{"compound": "cubic MoCo10B3", "space_group": "Fm-3m", "method": "DFT-r2SCAN", "volume per atom [Å³ per atom]": 9.9}
{"compound": "monoclinic LiPuBr4", "space_group": "P2/m", "method": "r2SCAN+rVV10", "volume per atom [Å³ per atom]": 30.4}
{"compound": "monoclinic Tl2PrYSe4", "space_group": "P2/m", "method": "r2SCAN+rVV10", "volume per atom [Å³ per atom]": 29.7}
{"compound": "PuAmO3", "space_group": "Pnma", "method": "r2SCAN+U", "volume per atom [Å³ per atom]": 15.6}
{"compound": "tetragonal Rb2KCd2Cl7", "space_group": "I4/mmm", "method": "r2SCAN+rVV10", "volume per atom [Å³ per atom]": 29.1}
{"compound": "monoclinic CaTa6C3S6", "space_group": "C2/m", "method": "DFT-r2SCAN", "volume per atom [Å³ per atom]": 17.1}
{"compound": "monoclinic BaNi2Bi2", "space_group": "C2/m", "method": "DFT-r2SCAN", "volume per atom [Å³ per atom]": 24.7}
{"compound": "monoclinic Ca8RhAg2", "space_group": "C2/m", "method": "DFT-r2SCAN", "volume per atom [Å³ per atom]": 33.7}